crystal	symmetry	system	theory	remark	result
AlZn2AgO4	Fmm2, #42	-	HSE06	-	V/N 12 A^3/atom
V2Ta3C5	C2/m, #12	(100) slab, thickness t = 13.3 Å	r2SCAN	-	average distance from each atom to its closest neighbor 2.051 Å; z_max − z_min of the slab's atomic positions 12.08 Å; minimum interatomic distance 1.907 Å
t-HfO2	-	substitutional Fe on the Hf site, 1/16 substitution	r²SCAN+rVV10	-	total spin moment per cell 4 μB; largest local magnetic moment (spin contribution) 3.240 μB
Co4Pd2Ni	R3m	(11-20) surface, 6.4 Å film	PBEsol	-	vacuum work function 4.6 eV
MnNb4Ta3	P4/mmm, #123	(110) slab, thickness t = 6.8 Å	PBEsol	-	surface energy per unit area 2.5 J m-2
Fr3IrF6	Fm-3m	(110) surface, 13.6 Å film	HSE12s	doubtful: the cells may differ in a second way, such as a distortion that only some of them made, so their differences needn't come from the stated change	calculated energy band gap 3.4 eV
CuLaAs	Cmcm, #63	-	vdW-DF-cx	-	N(E) within ~0.4 eV of EF 0.621 states/eV per atom
InCuNiHf	F-43m, #216	substitutional Ti on the Hf site, 1/8 substitution	HSE06	doubtful: it includes the strain energy of another functional's geometry	substitutional energy 0.4 eV